First-principles data

With SCAN, we obtain for In2GeSiO7 (Cm) a mean electron mass of 0.32 electron masses.
With MS2, we obtain for ZnCdTe2 (P-4m2, tetragonal) a mean electron mass of 0.09 electron masses.
Calculations on lithium hexafluorostannate (Li2SnF6) (P-31m, trigonal) (+0.5% axial strain in the [11-20] direction) with PW91 yield a mean electron mass of 0.83 electron masses.
With GGA-PBE, we obtain for GeSiO4 (C2221, orthorhombic) a mean electron mass of 0.52 electron masses.
With GGA-PBEsol, we obtain for GaAl3N4 (P-4m2) (-1.2% biaxial strain in the (110) plane) a mean electron mass of 0.37 electron masses.
Calculations on Mg4GeSiO8 (P3m1) (-0.8% uniaxial strain along [0001]) with GGA-PBEsol yield a mean electron mass of 0.41 electron masses.
Calculations on NaK5Se3 (P-62m, hexagonal) with GGA-PBE yield a mean electron mass of 0.27 electron masses.
Calculations on Ge3Si3N8 (P-6, hexagonal) (ε_biax = -0.75% in the (0001) plane) with AM05 yield a mean electron mass of 0.38 electron masses.
Calculations on InB7N8 (Cmm2, orthorhombic) (external pressure of 2 GPa) with optB86b-vdW yield a mean electron mass of 0.81 electron masses.
Calculations on magnesium metasilicate (MgSiO3) (C2/m, monoclinic) with optB88-vdW yield a mean electron mass of 0.43 electron masses.
With DFT-LDA, we obtain for SnPbSSe (Pm) a mean electron mass of 0.20 electron masses.
Calculations on Mo2SSeTe2 (Cm, monoclinic) with DFT-LDA (remark: doubtful: the k-points may have missed a band edge, or a crossing of bands) yield a mean electron mass of 0.76 electron masses.
Calculations on TaBaSbO6 (F-43m, cubic) with GGA-PBEsol yield a mean electron mass of 0.36 electron masses.
With PBE+D3(BJ), we obtain for Mo2SSe2Te (Cm, monoclinic) (-1.2% axial strain in the [001] direction) (remark: doubtful) a mean electron mass of 0.54 electron masses.
Calculations on rutile (titanium dioxide) (-3% (001) biaxial strain, out-of-plane dimension fixed) with GGA-PBEsol (remark: doubtful) yield a mean electron mass of 0.80 electron masses. As measured, unstrained TiO2 (anatase, I41/amd) has an electron mass of 1 m_e (single crystal).
Calculations on beta-silicon nitride (under uniaxial strain of +1.5% in the [0001] direction, other dimensions fixed) with GFN1-xTB (tight binding) yield a mean electron mass of 1.32 electron masses. In experiments on Si3N4 (amorphous), the electron mass is 0.5 m_e (film, approximate value).
Calculations on SiGe (P3m1, trigonal) with GGA-PBEsol yield a mean electron mass of 0.27 electron masses.
With GGA-PBEsol, we obtain for TiSi2C3 (P3m1) (-2.25% biaxial strain in the (0001) plane, other dimensions held) a mean electron mass of 1.64 electron masses.
With PBE+D3, we obtain for cubic perovskite cesium cadmium fluoride a mean electron mass of 0.40 electron masses.
Calculations on TiZrSrBaO6 (Pmmm, orthorhombic) with r²SCAN yield a mean electron mass of 0.66 electron masses.
Calculations on vacancy-ordered double perovskite rubidium hexabromoplatinate (Fm-3m, cubic) with GGA-PBEsol yield a mean electron mass of 0.43 electron masses.
Calculations on Mg3Cs2N2S (P6/mmm, hexagonal) with DFT-LDA (remark: doubtful: the gap is so narrow that the bands may be inverted) yield a mean electron mass of 0.15 electron masses.
With GGA-PBE, we obtain for ScGe2SbSe5 (P3m1, trigonal) (remark: doubtful) a mean electron mass of 0.58 electron masses.
Calculations on strontium oxide (SrO) (P4/nmm, tetragonal) with DFT-LDA yield a mean electron mass of 0.36 electron masses. As measured, SrO (Fm-3m) has an electron mass of 0.77 m_e (polaron, Hall mobility).
Calculations on Zr2SrBaO6 (R3m, rhombohedral) (ε_biax = +0.75% in the (0001) plane) with GGA-PBEsol yield a mean electron mass of 0.76 electron masses.
With r²SCAN, we obtain for HfZrSn2S8 (C2/m) (+1% uniaxial strain along [010], other dimensions held) a mean electron mass of 0.24 electron masses.
Calculations on Cd2SSe (P-4m2, tetragonal) (at the lattice parameters of Hg2SSe) with GGA-PBEsol yield a mean electron mass of 0.07 electron masses.
Calculations on MgSnO2 (P21/m) (-1% uniaxial strain along [010]) with revPBE+D3(BJ) yield a mean electron mass of 0.59 electron masses.
Calculations on HfZr3S8 (C2/c) with PBE+rVV10L yield a mean electron mass of 0.74 electron masses.
With GGA-PBEsol, we obtain for CdZnW2O8 (P2) (+3% shear strain between [001] and [010]) (remark: doubtful) a mean electron mass of 1.88 electron masses.
Calculations on a nanosheet of YSnSbTe4 with revTPSS yield a mean electron mass of 0.23 electron masses.
With GGA-PBE, we obtain for cubic strontium stannate (Pm-3m, cubic) a mean electron mass of 0.18 electron masses.